First-principles data

La(OH)2F (space group P21/m) / HSE06 / calculated smallest direct gap 6.30 eV / calculated band gap with SOC 6.28 eV